DFT results

cubic Fe [Im$\bar{3}$m, No. 229], N on an interstitial site at the 90° (edge) 1/2⟨111⟩ dislocation, Burgers vector 1/2⟨111⟩, line along ⟨112⟩, glide plane (110), one defect per 7.0 Å of line
functional: RPBE
remark: functionals differ widely in iron
local magnetic moment of N at the dislocation core (Hirshfeld partitioning): 0.04 Bohr magnetons

[Cu(CH$_2$N$_5$)$_2$(H$_2$O)$_3$] (solvent: water), square pyramidal, doublet, ligand bound by 2 ring N; ligand, in any protonation state: 5-aminotetrazolate
functional: B3LYP-D4/C-PCM with no outer waters
O-H bond distance (most positive H): 0.971 Å
ZPVE: 479.5 kJ mol⁻¹
Cu coordination number: 5